r2SCAN+rVV10 run on clean (110) facet of W, reaction Mo(cht)(CO)3 → C10H7MoO3* + H* (by C-H scission; Mo(cht)(CO)3 = tricarbonyl(cycloheptatriene)molybdenum) at a full inhibitor layer of butanal (bound by butanal → C4H7O* + ½ H2; 4.0 per nm²), less one molecule per cell,, 1.48 nm² cell (remark: the inhibitors move aside, over an unknown barrier) finished: Bader charge of the reacting W atom at the transition state = 0.26 e, Bader charge of the reacting C atom at the transition state = -0.30 e, Bader charge of the reacting H atom at the transition state = -0.10 e